Task: estimate the optB88-vdW//PBE0-D3(BJ) result for the gas-phase reaction Al(CH3CH(CH2)CH3)3 → Al(CH3CH(CH2)CH3)2 + CH3CH(CH2)CH3 (remark: not checked against measurements).
Answer: ΔrH(298 K) 310.6 kJ mol⁻¹

Task: estimate the PBE0-D3(BJ) result for the gas-phase reaction AlCpI2 → AlI2 + Cp (remark: not checked against measurements).
Answer: ΔrH(298 K) 315.3 kJ mol⁻¹ and ΔS_reaction (T = 298 K, P = 1 bar) 189 J/(mol K)

Task: estimate the r2SCAN-D4//PBE0-D3(BJ) result for the gas-phase reaction Mo(N(CH3)2)4 → Mo(CH3NCH2)(N(CH3)2)2 + HN(CH3)2 (remark: not checked against measurements).
Answer: ΔrH(298 K) 142.0 kJ mol⁻¹

Q: What does r2SCAN-D4//PBE0-D3(BJ) give for the gas-phase reaction Hf(NMe2)3(StBu) → Hf(NMe2)3(SH) + Me2C=CH2 (remark: not checked against measurements)?
A: The ΔH_rxn at 298 K is 62.7 kJ mol⁻¹.

Task: estimate the PBE0-D3(BJ) result for the gas-phase reaction Ru(CH2CHCH2)2(cod) → RuH(CH2CHCH2)(cod) + CH2CCH2 (cod: 1,5-cyclooctadiene) (remark: not checked against measurements).
Answer: ΔrH(298 K) 229.3 kJ mol⁻¹ and ΔS_reaction (T = 298 K, P = 1 bar) 211 J/(mol K)

Q: What does ωB97M-V//ωB97X-D3(BJ) give for the gas-phase abstraction Ru(cymene)(tmm) + H → Ru(cyclo[C(CH(CH3)2)CHCHC(CH2)CHCH])(tmm) + H2 (cymene: p-cymene, tmm: trimethylenemethane) (remark: this method missed its lab check on transition metals' reaction enthalpies)?
A: The ΔrH(298 K) is -46.4 kJ mol⁻¹, the Gibbs free energy of reaction at 100 °C and 1 bar is -51.0 kJ mol⁻¹, the Gibbs free energy of reaction at 200 °C and 1 bar is -52.7 kJ mol⁻¹, the Gibbs free energy of reaction at 300 °C and 1 bar is -54.5 kJ mol⁻¹ and the Gibbs free energy of reaction at 400 °C and 1 bar is -56.3 kJ mol⁻¹.

Q: What does CCSD(T)//PBE0-D3(BJ) give for the gas-phase reaction Ru(C2H5)Cp(CO)2 → Ru(C2H5)(CO)2 + Cp (remark: not checked against measurements)?
A: The ΔrH(298 K) is 398.1 kJ mol⁻¹.

Q: What does r2SCAN-D4//ωB97X-D3(BJ) give for the gas-phase abstraction TiCl3 + H → TiCl2 + HCl (remark: the same calculation in ωB97M-V missed its lab check on transition metals' reaction enthalpies)?
A: The ΔrH(298 K) is 27.5 kJ mol⁻¹.